Simulation summary

compound & symmetry & case & method & result \\
\hline
monoclinic Na$_{2}$Ni$_{5}$CoO$_{12}$ & P2/m & - & r2SCAN+U & theoretical band gap 0.9 eV \\
hexagonal Al$_{4}$Rh$_{2}$O$_{9}$ & P6$_{3}$22 & - & HSE06 & theoretical smallest direct gap 4.22 eV; theoretical E$_{g}$ (with SOC) 4.15 eV; calculated density 5.33 g/cm3; energy above the convex hull of competing phases 46 meV per atom \\
rhombohedral CoBO$_{3}$ & R$\bar{3}$c & - & DD-r2SCANH & energy by which the lowest direct gap exceeds the band gap with the DD-r2SCANH functional 0.06 eV \\
Zn2TaN3 & Imm2 & temperature: 300 & Boltzmann equation in PET-MAD, on a structure that the potential relaxed and DFT didn't & average κ$_{L}$ at room temperature (MLIP, BTE) 44.40 W m⁻¹ K⁻¹; highest principal lattice thermal conductivity at room temperature from the Peierls–Boltzmann equation with a machine-learned force field 55.13 W m⁻¹ K⁻¹; min. principal κ$_{L}$ (300 K, BTE, MLIP) 37.03 W m⁻¹ K⁻¹; κ$_{ph}$ anisotropy ratio (max/min, 300 K, MLFF + BTE) 1.49; mean lattice contribution to the thermal conductivity at room temperature with all elements monoisotopic (Boltzmann equation, machine-learnt potential) 48.43 W m⁻¹ K⁻¹; phonon ⟨Γ/ω⟩ at room temperature (MLIP, BTE) 0.59 % \\
Gd2W4O15 & P21/c & - & r2SCAN & wavenumber of the softest optical phonon 41 cm^-1 \\
rhombohedral SnS$_{2}$ & R$\bar{3}$m & - & TASK & theoretical offset of the lowest direct gap above the band gap from the TASK meta-GGA 0.32 eV \\
tetragonal Ag$_{5}$(PO$_{4}$)Se & P4/nmm & - & HSE06 & theoretical band gap 1.3 eV \\
Rb2Mo3O9(TeO3) & R3 & (11-23) surface & r2SCAN & specific surface energy 0.3 J/m2 \\
cubic TiWRe$_{2}$ (110) & Fm$\bar{3}$m & - & r2SCAN & specific surface energy 3.4 J/m2 \\
hexagonal Ta$_{2}$P & P6$_{3}$/mmc & - & a learned potential, harmonic, on a structure that the potential relaxed and DFT didn't & frequency of the softest zone-centre optic mode with a machine-learning interatomic potential (negative when imaginary) -39 cm^-1; maximum phonon frequency at Γ from a machine-learned interatomic potential (no NAC) 395 cm^-1; lowest vibrational wavenumber among modes that double the unit cell (machine-learned force field, negative when imaginary) -28 cm^-1; largest imaginary phonon frequency from a machine-learning potential (given as negative, 0 if none) -39 cm^-1; maximum phonon frequency (machine-learning potential) 399 cm^-1 \\
monoclinic ordered RuGe$_{0.5}$Si$_{0.5}$ & P2$_{1}$ & temperature: 300 & r2SCAN & c-axis lattice thermal conductivity at room temperature from the Boltzmann transport equation with r2SCAN 10.74 W m⁻¹ K⁻¹ \\
InSbS3 & Pnma & (001) surface & r2SCAN & specific surface energy 0.1 J/m2 \\